Relaxed structures from a DFT study of Mn on Si's site at the 90° Shockley partial in Si (Fd-3m)

They can include metastable forms and reference structures, such as a clean host or a free molecule. Learned potentials proposed many of the starting structures, and made any amorphous part.

The defect in the dipole's cell (MnSi575, net moment 3 μB), relaxed in r2SCAN:
576
Lattice="18.8602 -18.9094 0.0129 21.0645 18.9094 -0.0214 0 0 15.3992" pbc="T T T"
Si 19.641 -16.15 0.028
Si 21.829 -15.349 0.024
Si 15.066 -13.001 0.022
Si 21.738 -12.992 0.015
Si 17.289 -12.205 0.022
Si 23.922 -12.163 0.011
Si 10.55 -9.87 0.022
Si 17.26 -9.839 0.015
Si 23.896 -9.822 0.004
Si 19.486 -9.053 0.01
Si 19.518 -6.692 0.008
Si 8.259 -5.886 0.014
Si 15.069 -5.896 0.005
Si 21.747 -5.902 0.002
Si 28.329 -5.945 -0.002
Si 34.784 -3.605 0.009
Si 8.185 -3.512 0.002
Si 15.168 -3.529 0.002
Si 21.855 -3.542 0.001
Si 3.678 -2.759 0.027
Si 17.442 -2.754 0
Si 30.526 -2.783 0.013
Si 17.743 -0.405 0.009
Si 36.653 -0.418 0.011
Si 34.4 0.348 0.016
Si 1.085 0.397 0.044
Si 20.263 2.748 0.001
Si 34.002 2.702 0.032
Si 7.341 2.791 0.003
Si 13.746 2.897 0.014
Si 29.346 3.407 0.043
Si 22.514 3.541 0.001
Si 36.216 3.542 0.016
Si 15.954 3.609 0.003
Si 29.37 5.811 0.025
Si 16.015 5.945 0.005
Si 22.619 5.9 0.001
Si 31.612 6.636 0.01
Si 18.226 6.714 0
Si 24.865 6.673 0.005
Si 24.894 9.041 0.004
Si 18.245 9.06 0.004
Si 13.842 9.84 0.02
Si 27.13 9.822 0.016
Si 20.454 9.851 -0.001
Si 13.812 12.177 0.046
Si 20.419 12.207 0.001
Si 27.103 12.2 0.005
Si 16.004 12.964 0
Si 22.629 12.994 0
Si 22.534 15.352 0.002
Si 18.09 16.135 0.006
Si 3.35 -0.399 0.09
Si 7.631 0.428 0.075
Si 13.35 0.614 0.261
Mn 31.373 -0.584 0.636
Si 11.137 0.617 1.255
Si 11.719 -3.425 1.807
Si 23.336 0.385 1.85
Si 10.579 2.869 1.759
Si 18.424 -12.987 1.943
Si 25.027 -12.956 1.921
Si 13.903 -12.251 1.948
Si 20.631 -12.197 1.938
Si 13.895 -9.859 1.935
Si 20.598 -9.841 1.932
Si 27.189 -9.812 1.899
Si 16.134 -9.06 1.942
Si 29.407 -9.081 1.916
Si 9.432 -9.045 1.947
Si 22.806 -9.042 1.93
Si 29.399 -6.756 1.916
Si 16.167 -6.684 1.941
Si 22.835 -6.691 1.925
Si 9.435 -6.64 1.934
Si 18.414 -5.905 1.934
Si 25.052 -5.911 1.915
Si 11.686 -5.825 1.871
Si 25.148 -3.56 1.913
Si 18.52 -3.541 1.935
Si 20.772 -2.75 1.922
Si 27.37 -2.8 1.933
Si 14.057 -2.7 1.906
Si 27.745 -0.462 1.857
Si 21.058 -0.4 1.905
Si 37.704 0.406 1.932
Si 23.629 2.735 1.911
Si 4.077 2.762 1.939
Si 16.968 2.758 1.932
Si 19.195 3.548 1.927
Si 25.925 3.479 1.908
Si 6.229 3.61 1.907
Si 12.713 3.733 1.918
Si 32.73 5.804 1.936
Si 19.297 5.904 1.925
Si 25.994 5.858 1.917
Si 12.735 6.04 1.925
Si 14.948 6.747 1.929
Si 21.522 6.697 1.924
Si 8.345 6.773 1.858
Si 28.269 9.021 1.939
Si 14.949 9.076 1.937
Si 21.555 9.057 1.926
Si 23.781 9.844 1.926
Si 17.149 9.855 1.927
Si 17.111 12.199 1.928
Si 23.754 12.209 1.927
Si 19.305 12.992 1.927
Si 25.978 13.006 1.93
Si 19.206 15.342 1.927
Si 21.393 16.144 1.924
Si 21.077 18.503 1.934
Si 16.323 -16.142 1.954
Si 18.525 -15.344 1.953
Si 31.568 -5.92 1.976
Si 31.529 -3.555 2.013
Si 4.833 -3.537 1.954
Si 33.737 -2.834 1.96
Si 7.057 -2.707 1.96
Si 33.382 -0.518 1.974
Si 14.53 -0.372 2.006
Si 4.481 0.414 2.009
Si 16.748 0.403 1.955
Si 30.433 2.602 2.009
Si 32.751 3.392 1.953
Si 28.256 6.618 1.958
Si 6.793 -0.34 2.111
Si 29.982 0.256 2.402
Si 11.234 -0.341 3.463
Si 26.576 0.346 3.73
Si 9.47 3.686 3.694
Si 26.09 -9.068 3.833
Si 26.094 -6.74 3.841
Si 12.792 -6.631 3.827
Si 28.308 -6.037 3.844
Si 21.748 -5.902 3.849
Si 21.854 -3.547 3.841
Si 24.083 -2.759 3.833
Si 10.658 -2.649 3.754
Si 24.337 -0.409 3.797
Si 34.407 0.396 3.846
Si 20.275 2.749 3.847
Si 13.686 2.784 3.823
Si 22.527 3.538 3.835
Si 22.63 5.902 3.842
Si 9.451 6.011 3.76
Si 18.207 6.692 3.847
Si 24.878 6.678 3.838
Si 11.643 6.779 3.845
Si 18.235 9.043 3.846
Si 11.637 9.101 3.847
Si 24.911 9.055 3.844
Si 27.146 12.249 3.849
Si 22.619 12.985 3.849
Si 22.518 15.342 3.848
Si 19.648 -16.145 3.878
Si 21.834 -15.342 3.875
Si 15.078 -12.995 3.869
Si 21.735 -12.991 3.864
Si 17.299 -12.203 3.868
Si 23.927 -12.193 3.856
Si 10.548 -9.872 3.869
Si 23.891 -9.85 3.851
Si 17.268 -9.841 3.862
Si 19.492 -9.055 3.857
Si 12.777 -9.031 3.851
Si 19.524 -6.696 3.853
Si 15.054 -5.869 3.863
Si 8.322 -5.806 3.867
Si 28.333 -3.731 3.851
Si 34.811 -3.607 3.89
Si 15.127 -3.492 3.867
Si 8.31 -3.39 3.857
Si 3.654 -2.767 3.87
Si 17.421 -2.741 3.861
Si 3.333 -0.406 3.877
Si 17.726 -0.391 3.914
Si 36.659 -0.404 3.858
Si 1.099 0.405 3.859
Si 13.431 0.427 3.898
Si 19.998 0.397 3.86
Si 27.006 2.68 3.861
Si 34.013 2.739 3.866
Si 7.296 2.893 3.858
Si 15.902 3.558 3.851
Si 36.232 3.553 3.856
Si 29.367 5.8 3.907
Si 15.992 5.91 3.851
Si 31.612 6.634 3.864
Si 20.444 9.839 3.85
Si 13.845 9.852 3.854
Si 27.151 9.855 3.854
Si 13.822 12.186 3.868
Si 20.411 12.195 3.85
Si 16.016 12.963 3.863
Si 18.108 16.146 3.855
Si 30.458 -2.845 4.011
Si 29.347 3.388 3.957
Si 7.704 0.603 4.127
Si 29.907 -0.613 4.612
Si 9.908 0.608 5.125
Si 27.684 -0.614 5.536
Si 10.447 2.853 5.626
Si 11.709 -3.434 5.74
Si 23.318 0.4 5.741
Si 12.66 3.587 5.75
Si 8.357 6.749 5.71
Si 16.313 -16.147 5.809
Si 18.518 -15.35 5.806
Si 18.419 -12.992 5.797
Si 25.024 -12.944 5.795
Si 13.945 -12.201 5.793
Si 20.627 -12.204 5.792
Si 13.917 -9.827 5.776
Si 20.589 -9.849 5.786
Si 27.195 -9.828 5.753
Si 22.796 -9.059 5.776
Si 29.4 -9.063 5.785
Si 9.429 -9.049 5.793
Si 16.152 -9.044 5.784
Si 16.181 -6.678 5.778
Si 22.816 -6.713 5.775
Si 29.399 -6.741 5.79
Si 9.433 -6.647 5.789
Si 31.602 -5.994 5.826
Si 18.425 -5.903 5.777
Si 25.026 -5.944 5.766
Si 11.68 -5.832 5.765
Si 4.817 -3.553 5.786
Si 25.087 -3.609 5.766
Si 18.533 -3.544 5.773
Si 27.295 -2.898 5.756
Si 33.711 -2.792 5.798
Si 7.026 -2.71 5.774
Si 14.017 -2.694 5.816
Si 20.784 -2.749 5.767
Si 21.074 -0.4 5.772
Si 33.45 -0.427 5.787
Si 4.316 0.407 5.831
Si 16.591 0.409 5.838
Si 37.752 0.408 5.77
Si 23.607 2.75 5.767
Si 4.08 2.772 5.788
Si 16.955 2.752 5.777
Si 19.191 3.541 5.769
Si 25.883 3.518 5.762
Si 32.866 3.52 5.812
Si 6.237 3.629 5.802
Si 12.703 5.932 5.754
Si 19.295 5.9 5.771
Si 25.976 5.885 5.771
Si 32.788 5.89 5.789
Si 14.912 6.709 5.77
Si 21.524 6.688 5.768
Si 28.233 6.652 5.799
Si 21.555 9.048 5.771
Si 28.26 9.041 5.783
Si 14.93 9.053 5.777
Si 17.143 9.82 5.773
Si 23.781 9.832 5.771
Si 17.118 12.161 5.774
Si 23.75 12.197 5.771
Si 19.305 12.986 5.776
Si 25.971 12.991 5.772
Si 19.217 15.342 5.778
Si 21.406 16.145 5.779
Si 21.137 18.512 5.78
Si 31.582 -3.672 5.872
Si 6.526 -0.374 5.886
Si 14.268 -0.333 5.943
Si 30.647 2.679 5.89
Si 31.265 0.381 6.204
Si 9.813 -0.373 7.311
Si 26.741 0.335 7.523
Si 10.407 -2.682 7.598
Si 24.432 -0.409 7.626
Si 9.465 3.674 7.586
Si 9.442 5.997 7.637
Si 19.647 -16.148 7.732
Si 21.833 -15.347 7.727
Si 15.074 -12.994 7.725
Si 21.74 -12.99 7.717
Si 17.295 -12.2 7.723
Si 23.925 -12.161 7.711
Si 10.548 -9.864 7.722
Si 17.262 -9.835 7.715
Si 23.899 -9.82 7.704
Si 12.784 -9.051 7.702
Si 19.487 -9.051 7.71
Si 26.106 -9.039 7.678
Si 12.814 -6.666 7.677
Si 19.517 -6.69 7.708
Si 26.126 -6.699 7.69
Si 8.258 -5.885 7.713
Si 15.069 -5.894 7.705
Si 21.744 -5.901 7.701
Si 28.339 -5.933 7.709
Si 28.384 -3.588 7.714
Si 34.812 -3.634 7.696
Si 8.184 -3.511 7.702
Si 15.168 -3.528 7.701
Si 21.848 -3.542 7.699
Si 3.68 -2.76 7.728
Si 17.441 -2.753 7.698
Si 24.081 -2.753 7.686
Si 17.743 -0.403 7.704
Si 36.735 -0.411 7.701
Si 19.984 0.4 7.679
Si 34.524 0.369 7.681
Si 20.262 2.75 7.697
Si 27.02 2.693 7.658
Si 34.022 2.707 7.738
Si 7.34 2.789 7.703
Si 13.746 2.896 7.711
Si 29.331 3.434 7.736
Si 22.513 3.542 7.693
Si 15.954 3.611 7.698
Si 36.23 3.551 7.723
Si 29.361 5.829 7.718
Si 16.014 5.948 7.697
Si 22.618 5.901 7.697
Si 31.608 6.645 7.709
Si 11.646 6.739 7.676
Si 18.227 6.712 7.698
Si 24.864 6.673 7.699
Si 24.892 9.041 7.701
Si 11.643 9.06 7.68
Si 18.247 9.058 7.701
Si 13.849 9.824 7.712
Si 20.456 9.847 7.698
Si 27.128 9.823 7.711
Si 13.828 12.155 7.737
Si 20.421 12.203 7.7
Si 27.102 12.2 7.702
Si 16.021 12.941 7.692
Si 22.631 12.991 7.7
Si 22.537 15.35 7.703
Si 18.108 16.133 7.702
Si 30.599 -2.853 7.83
Si 3.361 -0.4 7.799
Si 1.103 0.399 7.763
Si 7.627 0.426 7.776
Si 13.352 0.614 7.959
Si 31.151 -0.616 8.364
Si 11.138 0.616 8.953
Si 33.332 -0.611 9.427
Si 11.72 -3.424 9.507
Si 27.583 -0.43 9.55
Si 10.58 2.867 9.458
Si 18.423 -12.989 9.645
Si 25.024 -12.962 9.622
Si 13.895 -12.256 9.646
Si 20.63 -12.199 9.639
Si 13.891 -9.863 9.634
Si 20.596 -9.842 9.632
Si 27.185 -9.824 9.599
Si 16.131 -9.063 9.641
Si 29.403 -9.102 9.615
Si 9.43 -9.042 9.648
Si 22.803 -9.043 9.63
Si 29.397 -6.784 9.616
Si 16.164 -6.686 9.64
Si 22.83 -6.693 9.624
Si 9.434 -6.637 9.634
Si 18.411 -5.907 9.634
Si 25.044 -5.912 9.613
Si 11.686 -5.823 9.572
Si 25.132 -3.56 9.612
Si 18.514 -3.542 9.634
Si 33.748 -2.903 9.639
Si 20.763 -2.751 9.62
Si 27.347 -2.789 9.634
Si 14.058 -2.699 9.606
Si 21.039 -0.398 9.604
Si 23.305 0.392 9.552
Si 23.617 2.74 9.61
Si 4.077 2.759 9.642
Si 16.969 2.762 9.63
Si 32.73 3.381 9.646
Si 19.197 3.548 9.627
Si 25.909 3.491 9.605
Si 6.228 3.606 9.608
Si 12.714 3.73 9.617
Si 32.719 5.798 9.63
Si 19.297 5.904 9.626
Si 25.986 5.867 9.616
Si 12.736 6.037 9.624
Si 14.951 6.738 9.626
Si 21.523 6.695 9.624
Si 8.342 6.764 9.558
Si 28.265 9.028 9.637
Si 14.955 9.064 9.633
Si 21.554 9.055 9.627
Si 17.153 9.848 9.627
Si 23.781 9.841 9.626
Si 17.117 12.19 9.63
Si 23.754 12.207 9.629
Si 19.309 12.987 9.627
Si 25.978 13.003 9.63
Si 19.21 15.338 9.628
Si 21.396 16.141 9.627
Si 21.081 18.5 9.649
Si 16.326 -16.148 9.66
Si 18.526 -15.346 9.656
Si 31.591 -6.025 9.697
Si 4.833 -3.539 9.657
Si 7.056 -2.708 9.662
Si 14.534 -0.371 9.706
Si 4.481 0.412 9.719
Si 16.753 0.405 9.654
Si 37.709 0.4 9.652
Si 30.375 2.647 9.72
Si 28.247 6.629 9.656
Si 31.576 -3.705 9.751
Si 6.794 -0.341 9.816
Si 29.774 0.344 9.955
Si 11.236 -0.341 11.162
Si 9.47 3.681 11.394
Si 26.084 -9.076 11.53
Si 26.084 -6.75 11.536
Si 12.791 -6.633 11.527
Si 28.298 -6.052 11.533
Si 21.74 -5.906 11.547
Si 28.319 -3.747 11.535
Si 21.84 -3.551 11.54
Si 24.063 -2.759 11.529
Si 10.659 -2.648 11.455
Si 24.284 -0.404 11.508
Si 36.554 -0.421 11.52
Si 34.238 0.327 11.451
Si 26.498 0.37 11.45
Si 33.979 2.695 11.548
Si 13.688 2.785 11.524
Si 22.527 3.538 11.541
Si 36.204 3.527 11.55
Si 22.63 5.902 11.545
Si 9.45 6.005 11.46
Si 24.878 6.678 11.543
Si 11.643 6.77 11.545
Si 11.638 9.089 11.547
Si 24.91 9.055 11.547
Si 19.645 -16.149 11.581
Si 21.831 -15.345 11.577
Si 15.061 -13.016 11.567
Si 21.732 -12.995 11.565
Si 17.285 -12.217 11.567
Si 23.924 -12.198 11.556
Si 10.546 -9.875 11.568
Si 17.26 -9.851 11.561
Si 23.886 -9.855 11.551
Si 19.484 -9.062 11.557
Si 12.774 -9.034 11.551
Si 19.517 -6.702 11.552
Si 15.053 -5.87 11.564
Si 8.322 -5.806 11.568
Si 34.812 -3.614 11.591
Si 15.127 -3.492 11.568
Si 8.31 -3.39 11.558
Si 3.652 -2.769 11.573
Si 17.421 -2.74 11.562
Si 3.327 -0.409 11.587
Si 17.726 -0.39 11.618
Si 1.089 0.4 11.576
Si 13.434 0.427 11.598
Si 20 0.397 11.569
Si 20.274 2.749 11.55
Si 26.978 2.697 11.563
Si 7.297 2.89 11.558
Si 15.904 3.558 11.553
Si 29.352 5.819 11.61
Si 15.993 5.91 11.554
Si 31.604 6.629 11.562
Si 18.208 6.692 11.551
Si 18.234 9.044 11.552
Si 13.856 9.81 11.565
Si 20.444 9.838 11.553
Si 27.151 9.854 11.558
Si 13.841 12.129 11.587
Si 20.409 12.195 11.555
Si 27.146 12.248 11.551
Si 16.017 12.954 11.564
Si 22.618 12.983 11.552
Si 22.515 15.34 11.553
Si 18.103 16.143 11.551
Si 30.457 -2.896 11.668
Si 29.31 3.422 11.665
Si 7.707 0.601 11.828
Si 29.867 -0.648 12.108
Si 9.911 0.608 12.826
Si 27.688 -0.626 13.178
Si 10.448 2.852 13.327
Si 11.71 -3.435 13.44
Si 27.276 -2.905 13.429
Si 8.355 6.744 13.409
Si 16.293 -16.158 13.502
Si 18.503 -15.36 13.503
Si 18.409 -13.001 13.495
Si 25.022 -12.947 13.494
Si 13.931 -12.218 13.49
Si 20.619 -12.211 13.49
Si 20.583 -9.855 13.485
Si 13.91 -9.839 13.474
Si 27.19 -9.833 13.451
Si 9.43 -9.052 13.495
Si 16.146 -9.052 13.483
Si 22.791 -9.064 13.475
Si 29.396 -9.073 13.481
Si 29.389 -6.753 13.48
Si 16.178 -6.683 13.478
Si 22.81 -6.718 13.473
Si 9.433 -6.649 13.489
Si 31.594 -6.021 13.514
Si 18.423 -5.906 13.478
Si 25.018 -5.948 13.46
Si 11.68 -5.833 13.465
Si 31.561 -3.703 13.547
Si 4.818 -3.554 13.487
Si 25.071 -3.613 13.456
Si 18.532 -3.546 13.475
Si 20.783 -2.751 13.472
Si 33.683 -2.804 13.489
Si 7.027 -2.711 13.475
Si 14.018 -2.694 13.516
Si 33.339 -0.45 13.478
Si 21.075 -0.402 13.487
Si 4.32 0.406 13.531
Si 16.591 0.41 13.542
Si 23.32 0.398 13.471
Si 37.658 0.388 13.455
Si 23.606 2.749 13.476
Si 4.08 2.77 13.488
Si 16.956 2.752 13.48
Si 19.191 3.541 13.472
Si 25.881 3.517 13.479
Si 32.836 3.481 13.499
Si 6.236 3.628 13.502
Si 12.661 3.586 13.451
Si 12.704 5.932 13.457
Si 19.296 5.9 13.474
Si 25.976 5.885 13.479
Si 32.772 5.862 13.483
Si 14.915 6.702 13.48
Si 21.524 6.688 13.471
Si 28.233 6.653 13.512
Si 14.933 9.043 13.495
Si 21.554 9.048 13.474
Si 28.26 9.041 13.49
Si 17.139 9.826 13.479
Si 23.781 9.831 13.474
Si 17.11 12.171 13.484
Si 23.75 12.196 13.473
Si 19.299 12.99 13.478
Si 25.971 12.99 13.474
Si 19.207 15.347 13.48
Si 21.396 16.146 13.48
Si 21.079 18.507 13.475
Si 6.529 -0.375 13.588
Si 14.268 -0.332 13.644
Si 30.604 2.645 13.567
Si 31.11 0.301 13.774
Si 9.815 -0.373 15.011
Si 26.833 0.309 15.232
Si 10.408 -2.682 15.298
Si 24.488 -0.416 15.334
Si 9.466 3.677 15.286
Si 9.442 6 15.337
Si 12.784 -9.054 15.401
Si 26.102 -9.042 15.376
Si 12.814 -6.668 15.376
Si 26.117 -6.704 15.384
Si 28.358 -3.603 15.385
Si 24.092 -2.754 15.388
Si 19.984 0.398 15.389
Si 27.038 2.675 15.362
Si 11.646 6.744 15.377
Si 11.641 9.067 15.382
